[r2SCAN] amorphous InGaZnO4 (cooled at 3 K/ps), In atom (bonded to 5 O at 2.09 to 2.22 Å), defect-free, quenched sample 7 (remark: such values missed their lab check, which had only other elements; a learned potential made the glass): ¹¹⁵In C_Q = 130 MHz, EFG tensor asymmetry = 0.38
[LAK on r2SCAN geometries] amorphous 3:1:2 indium-gallium-zinc oxide, In atom (bonded to 6 O; 2.52 Å from the defect) at an O vacancy holding one H (charge +1; as H on metal; the missing O was bonded to 3 In; nearest metals In at 2.0 Å, In at 2.3 Å, In at 2.5 Å, Zn at 3.6 Å and In at 3.7 Å) (remark: such values missed their lab check, which had only other elements; a learned potential made the glass): ¹¹⁵In C_Q = -245 MHz
[HSE06 on r2SCAN geometries] amorphous In-Ga-Zn oxide (In:Ga:Zn = 4:2:3), In atom (bonded to 5 O at 2.11 to 2.19 Å), defect-free, quenched sample 5 (remark: such values missed their lab check, which had only other elements; a learned potential made the glass): ¹¹⁵In C_Q = 204 MHz